{"formula": "HfZrS2Se2", "sg": "Cm", "case": "sheet, 3 layers", "xc": "sX-LDA", "remark": "doubtful", "IP [eV]": 6.3}
{"formula": "CsK2Sb (cesium potassium antimonide)", "sg": "#225", "case": "Ra_{Cs} center, 1 in every 8 substituted", "xc": "DFT (PBEsol)", "remark": "doubtful", "substitution energy [eV]": 0.7}